{"formula": "V6Mo5Ir", "sg": "Immm", "xc": "r2SCAN meta-GGA", "orbital-resolved DOS at E_F for V 3d (eV⁻¹ per V atom)": 0.45, "orbital-resolved DOS at E_F for Mo 4d (eV⁻¹ per Mo atom)": 0.41, "orbital-resolved DOS at E_F for Ir 5d (eV⁻¹ per Ir atom)": 0.31}
{"formula": "Ca3Ir", "sg": "Cmcm", "xc": "r²SCAN+rVV10", "orbital-resolved DOS at E_F for Ca 3d (eV⁻¹ per Ca atom)": 0.39, "orbital-resolved DOS at E_F for Ir 5d (eV⁻¹ per Ir atom)": 0.25}